DFT results

DFT-r2SCAN predicts that an O atom (bonded to 1 In and 2 Zn; to 1 In and 3 Zn without the defect; 3.31 Å from the defect) at an O vacancy (charge +2; the missing O was bonded to 2 In and 2 Zn; nearest metals Zn at 2.3 Å, In at 2.5 Å, Zn at 3.1 Å, Ga at 3.3 Å and In at 3.3 Å) in InGaZnO4 (amorphous, low density, 5.24 g/cm³) (remark: not checked against measurements; a learned potential made the glass; without the cell's charged background, about 0.2 eV higher per unit of positive charge; with the core hole its sign may differ) has an initial-state ΔBE(O 1s) vs. the O mean in the defect-free film of -0.27 eV and a change in the atom's initial-state O 1s binding energy on introducing the defect of -0.23 eV.